HISS gives monoclinic Ba7Bi2LaSe4 (#6) (two dopants in close proximity) (remark: doubtful: it includes the strain energy of another functional's geometry) a pair binding energy (negative = bound) of -0.195 eV.
PET-OMat-S (machine-learned potential) gives monoclinic As2Cu6PS7 (#9) (middle impurity pair) a pair binding energy (negative = bound) of -0.003 eV.
PET-OMat-S (machine-learned potential) gives triclinic Al10Au2Mn (#1) (two dopants in close proximity) a pair binding energy (negative = bound) of 0.070 eV.
r2SCAN+SOC gives triclinic Ir4LaMo11 (#1) (pair in the far arrangement) (remark: doubtful: it includes the strain energy of another functional's geometry) a pair binding energy (negative = bound) of -0.639 eV.
r2SCAN gives Mn3Al8CdSi (Cm) (far pair) (remark: doubtful: the cells may be in different spin or electronic states, so their differences needn't come from the stated change) a pair binding energy (negative = bound) of -1.347 eV.
r2SCAN0+SOC gives LuIn8As9 (Cm) (middle pair) (remark: doubtful: it includes the strain energy of another functional's geometry) a pair binding energy (negative = bound) of -0.028 eV.
LDA gives monoclinic BrC9Si10 (#8) (pair in the far arrangement) (remark: doubtful: it includes the strain energy of another functional's geometry) a pair binding energy (negative = bound) of -0.344 eV.
HISS predicts that Ge8Ru2AsP7 (P1) (close pair) (remark: doubtful: it includes the strain energy of another functional's geometry) has a pair binding energy (negative = bound) of -0.009 eV.
PBEsol gives triclinic B4Ga4P5Sb2Te (#1) (two dopants in close proximity) (remark: doubtful: the reference from which the result counts may be unsound) a pair binding energy (negative = bound) of 0.192 eV.
HSE06 gives BaNb6AgO9 (Pmm2) (middle pair) (remark: doubtful: it includes the strain energy of another functional's geometry) a pair binding energy (negative = bound) of -0.336 eV.
HSE06 gives monoclinic In4Pd11Si (#8) (two dopants in close proximity) (remark: doubtful: it includes the strain energy of another functional's geometry) a pair binding energy (negative = bound) of -0.884 eV.
LDA gives triclinic Br13Cs6Li9S2 (#1) (pair in the far arrangement) (remark: doubtful: it includes the strain energy of another functional's geometry) a pair binding energy (negative = bound) of -0.244 eV.
r2SCAN+rVV10 predicts that triclinic B5Br2Cu10In5Se18 (#1) (middle impurity pair) has a pair binding energy (negative = bound) of -0.744 eV.
B3LYP gives triclinic Ba4NO5Sr2 (#1) (middle impurity pair) (remark: doubtful: it includes the strain energy of another functional's geometry) a pair binding energy (negative = bound) of 0.166 eV.
r2SCAN gives Hf10MoGe5 (C2/m) (close pair) (remark: doubtful) a pair binding energy (negative = bound) of -0.559 eV.
r2SCAN+rVV10 gives Na8SbSe7 (P-6m2) (close pair) (remark: doubtful) a pair binding energy (negative = bound) of -0.195 eV.
LDA gives tetragonal Ir8Mg5Nb2Pb (#123) (pair in the far arrangement) (remark: doubtful: it includes the strain energy of another functional's geometry) a pair binding energy (negative = bound) of 0.702 eV.
PET-OMAD-S (machine-learned potential) predicts that Ga8TaTe7 (P-3m1) (far pair) (remark: doubtful: it includes the strain energy of another functional's geometry) has a pair binding energy (negative = bound) of -3.173 eV.
rev-vdW-DF2 gives triclinic Al5BGaGeN8 (#1) (two dopants in close proximity) (remark: doubtful: it includes the strain energy of another functional's geometry) a pair binding energy (negative = bound) of -0.720 eV.
mBEEF gives monoclinic B15Mg4Ni (#8) (two dopants in close proximity) (remark: doubtful: it includes the strain energy of another functional's geometry) a pair binding energy (negative = bound) of -1.143 eV.
r2SCAN+D3(BJ) gives triclinic Ag2As2Rb4S7Se (#1) (pair in the far arrangement) a pair binding energy (negative = bound) of -0.007 eV.
HSE06 predicts that monoclinic AlCa2Sc2Zn7 (#4) (middle impurity pair) (remark: doubtful: it includes the strain energy of another functional's geometry) has a pair binding energy (negative = bound) of -0.027 eV.
LDA gives triclinic GaGe10Si6Sn7 (#1) (middle impurity pair) (remark: doubtful: it includes the strain energy of another functional's geometry) a pair binding energy (negative = bound) of 0.143 eV.
PBEsol gives monoclinic Al4C4PbV7 (#8) (pair in the far arrangement) (remark: doubtful) a pair binding energy (negative = bound) of -0.535 eV.
PBEsol gives trigonal C6MoNb2Ta9 (#156) (pair in the far arrangement) (remark: doubtful: the reference from which the result counts may be unsound) a pair binding energy (negative = bound) of 0.030 eV.
HISS gives NaTi7Al4N4 (P-3m1) (middle pair) (remark: doubtful: it includes the strain energy of another functional's geometry) a pair binding energy (negative = bound) of 0.640 eV.
PBEsol predicts that PdB11Si4 (P1) (close pair) (remark: doubtful: the reference from which the result counts may be unsound) has a pair binding energy (negative = bound) of -4.166 eV.
PET-OMat-S (machine-learned potential) predicts that orthorhombic In15V (#71) (two dopants in close proximity) (remark: doubtful: the cells may differ in a second way, such as a distortion that only some of them made, so their differences needn't come from the stated change) has a pair binding energy (negative = bound) of -0.229 eV.
PET-MAD-S 1.6 (machine-learned potential) predicts that monoclinic Ag4IrPt7Zr4 (#12) (two dopants in close proximity) has a pair binding energy (negative = bound) of 0.006 eV.
SevenNet-0 (machine-learned potential) predicts that trigonal Hf9N24Ta2Zr13 (#143) (pair in the far arrangement) has a pair binding energy (negative = bound) of -0.045 eV.
PET-OMat-S (machine-learned potential) predicts that monoclinic C4CrMo5N6Ta4 (#8) (middle impurity pair) (remark: doubtful: the cells may differ in a second way, such as a distortion that only some of them made, so their differences needn't come from the stated change) has a pair binding energy (negative = bound) of -0.399 eV.
HISS gives rhombohedral Fe25Ir2 (#160) (pair in the far arrangement) (remark: doubtful: it includes the strain energy of another functional's geometry) a pair binding energy (negative = bound) of 1.460 eV.